Computed values

Q: What does r2SCAN give for hexagonal Zr4GaC2Sb in P-6m2, no. 187?
A: The Im ε_inter at ħω = 0.5 eV is 67, the Im ε_inter at ħω = 0.75 eV is 47, the Im ε_inter at ħω = 1 eV is 37, the Im ε_inter at ħω = 1.25 eV is 26, the Im ε_inter at ħω = 1.5 eV is 21 and the Im ε_inter at ħω = 2 eV is 15.